Simulation summary

Formula  Symmetry  Method  Result  experiment
TlHg$_{2}$MnCl$_{8}$  P$\bar{1}$  r2SCAN+U+rVV10  m$_{e}$* at 5° from [101] 5.5 m0; m$_{e}$* at 23° from [110] 11 m0  -
LaNi$_{2}$GeAs  P4/nmm  r2SCAN  La-5d N(E$_{F}$) per eV per La atom 0.40; La-4f N(E$_{F}$) per eV per La atom 0.092; Ni-3d N(E$_{F}$) per eV per Ni atom 0.56; Ge-4s N(E$_{F}$) per eV per Ge atom 0.067; Ge-4p N(E$_{F}$) per eV per Ge atom 0.23; As-4s N(E$_{F}$) per eV per As atom 0.023  -
La3BiO7  Cmcm  r2SCAN  lanthanum 5d occupation number per atom 1.1; band center ε_5d − E$_{VBM}$ of occupied La states -1.99 eV; lanthanum 4f occupation number per atom 0.2; band center ε_4f − E$_{VBM}$ of occupied La states -1.05 eV; bismuth 6s occupation number per atom 1.0; band center ε_6s − E$_{VBM}$ of occupied Bi states -8.59 eV  -
LaY$_{2}$Pt  Cmcm  r2SCAN  mean Bader charge on lanthanum atoms 0.66 e; mean Bader charge on yttrium atoms 1.03 e; mean Bader charge on platinum atoms -2.72 e  -
Ti$_{3}$AuH$_{3}$  Pm$\bar{3}$n  r2SCAN  R at λ = 450 nm 52 %; R at λ = 550 nm 56 %; R at λ = 633 nm 53 %; R at λ = 650 nm 54 %  -
C$_{8}$H$_{12}$FNO$_{4}$S  P$\bar{1}$  r2SCAN+rVV10  bulk modulus divided by modulus of rigidity 2.47; longitudinal sound velocity 3.56 km s⁻¹; shear sound velocity 1.83 km s⁻¹; Debye sound velocity v$_{D}$ 2.05 km s⁻¹; Debye temperature 295 K; lower limit of lattice thermal conductivity 0.94 W m-1 K-1  -
Cs$_{2}$Ac$_{2}$PuO$_{6}$  C2/m  r2SCAN+U  ΔE$_{f}$ -2.98 eV atom⁻¹  -
LaNi$_{3}$Ge$_{2}$  P6$_{3}$/mmc  r2SCAN  germanium 4s occupation number per atom 1.4; occupied Ge 4s band center relative to the Fermi level -9.15 eV; germanium 4p occupation number per atom 3.1; occupied Ge 4p band center relative to the Fermi level -3.46 eV  -
YAuSnTe$_{3}$  Pnma  r2SCAN with spin–orbit coupling  energy separation of the spin-split valence bands 0.00 meV; spin-splitting parameter α of the valence band 0.00 eV Å; spin-splitting energy ΔE (CB) 0.00 meV; coefficient α of the linear-in-k spin splitting in the conduction band 0.00 eV Å  -
Cu$_{10}$ZnAl$_{6}$  P$\bar{3}$1m  r2SCAN  Cu–Al nearest-neighbor distance 2.47 Å; first-neighbor distance r(Cu–Cu) 2.52 Å; Zn–Al nearest-neighbor distance 2.65 Å  -
LaNi3Ga2  P6/mmm  r2SCAN  spectral width of the indefinite-permittivity range 0.00 eV; absorptive part ε$_{2}$ of the interband dielectric function averaged from 800 to 2500 nm 30  -
CaBiO(CO$_{3}$)F  Pcca  r2SCAN  crystallographic density D$_{x}$ 5.86 g cm⁻³  CaBiO(CO3)F (kettnerite): density = 5.8 g/cm³
La$_{5}$RhAg$_{2}$  Pnma  r2SCAN  La–Rh nearest-neighbor distance 2.79 Å; La–Ag nearest-neighbor distance 3.17 Å  -
Cs$_{2}$NaRh$_{3}$F$_{12}$  R$\bar{3}$m  r2SCAN  calculated electronic band gap 1.54 eV  -
Nb3VC2P2  P3m1  r2SCAN  lightness in the CIE L*a*b* color space 76; a* coordinate in CIELAB color space 1; CIELAB b* 2; CIELAB chroma 3  -
WFe3  Immm  r2SCAN  calculated electronic band gap 0.00 eV  -
BaZnGeSe$_{4}$  Ama2  r2SCAN+rVV10 shifted to the HSE06 gap  n (E ∥ a, λ = 589 nm) 2.48; n$_{b}$(589 nm) 2.48; refractive index along the c axis at 589 nm 2.69  -
TaPd$_{2}$Au$_{6}$  C2/m  r2SCAN  N(E$_{F}$) 0.58 per eV per atom  -
BiP  C2/m  r2SCAN+rVV10  lightness in the CIE L*a*b* color space 79; a* coordinate in CIELAB color space 0.00; CIELAB b* 4; CIELAB chroma 4  -
La$_{4}$Ni$_{3}$Bi$_{8}$  P$\bar{4}$m2  r2SCAN+rVV10  plasma energy 3.56 eV; rms Fermi velocity ⟨v_F²⟩^(1/2) 4.63 ×10⁵ m/s; λ × ρ$_{0}$ 20.4 ×10⁻¹⁶ Ω m²; lowest Drude plasma frequency 1.04 eV; maximum Drude plasma frequency 4.29 eV; best-axis ρλ 14.1 ×10⁻¹⁶ Ω m²  -
Ni9CuGa2  P4/mmm  r2SCAN  cell volume per atom 11.0 Å3/atom  -
La$_{5}$YAs$_{6}$  C2/m  r2SCAN+rVV10  cell volume per atom 28.6 Å3/atom  -
BaPdBi  P$\bar{6}$m2  r2SCAN+rVV10  mean Bader charge on barium atoms 1.31 e; mean Bader charge on palladium atoms -0.73 e; mean Bader charge on bismuth atoms -0.57 e  -
Lu$_{2}$GeO$_{5}$  P2$_{1}$/c  r2SCAN  electron density-of-states effective mass 0.43 m0; conduction-band effective DOS at 300 K 7e+18 cm^-3; energy distance from the lowest conduction band to the next 1.49 eV; hole mass 3.9 m0; hole DOS effective mass 8.5 m0; valence-band effective DOS at 300 K 6.2e+20 cm^-3  -
Sr$_{2}$AuGe$_{2}$  C2/m  r2SCAN  first-neighbor distance r(Ge–Ge) 2.44 Å; Au–Ge nearest-neighbor distance 2.62 Å; Sr–Ge nearest-neighbor distance 3.22 Å  -
AlNpO$_{3}$  R$\bar{3}$c  r2SCAN  conduction-band effective mass parallel to the ab plane 1.4 m0; c-axis electron effective mass 1.4 m0  -
CaY$_{2}$Pd$_{9}$  P4/mmm  r2SCAN  resistivity–mean free path product along the worst axis 17.5 ×10⁻¹⁶ Ω m²  -
SrCuCrSe$_{3}$  P2$_{1}$/m  r2SCAN  mean Bader charge on strontium atoms 1.50 e; mean Bader charge on copper atoms 0.29 e; mean Bader charge on chromium atoms 1.28 e; mean Bader charge on selenium atoms -1.03 e  -
Pb$_{5}$I$_{2}$F$_{8}$  R3m  r2SCAN+rVV10  mean Bader charge on lead atoms 1.51 e; mean Bader charge on iodine atoms -0.58 e; mean Bader charge on fluorine atoms -0.80 e  -
C12H9BrN2O  P-1  HSE06  calculated electronic band gap 3.53 eV  -
SrCuSn$_{6}$  P4/mmm  r2SCAN  Cu–Sn nearest-neighbor distance 2.84 Å; first-neighbor distance r(Sn–Sn) 3.08 Å; Sr–Sn nearest-neighbor distance 3.65 Å  -
MgGa$_{2}$TeSe$_{6}$  C2/c  r2SCAN+rVV10  modulus of the gallium nuclear quadrupole coupling e²Qq/h 20.6 MHz; max. NQR freq. (Ga) 10.6 MHz; zz component of the Te electric-field-gradient tensor in its principal axis system 15.3 ×10²¹ V/m²; EFG asymmetry (Te) 0.55  -